Simulation summary

crystal  symmetry  system  functional  remark  result
osmium beryllium silicide (OsBeSi)  Pnma  (210) surface  DFT-r2SCAN  -  γ_surf 1.27 J m⁻²
Rb₄Mg₄RhBi₃ intermetallic  C2/m  (001) surface  DFT-r2SCAN  on (001), C next to Rh, H to Mg, Rb and Rh  CH₄ dissociated-state energy with the fragments next to each other (r2SCAN meta-GGA) 0.18 eV